{"formula": "amorphous phase of As₂Se₃", "case": "reaction Se-Se + HF → Se-F + H-Se of one molecule with one Se-Se bond, at one typical 2.33 Å bond, attacked Se bonded to 1 Se and 1 As, leaving Se bonded to 1 Se and 1 As at 103° to the bond", "xc": "PBE0-D3(BJ) on r2SCAN+rVV10 geometries", "remark": "a learned potential made the glass", "calculated zone-center band gap of the bare supercell before adding the molecule [eV]": 2.40, "calculated cell bandgap at the Γ point with the molecule adjacent, prior to reaction [eV]": 2.39, "calculated HOMO–LUMO gap of the product cell at Γ [eV]": 2.44}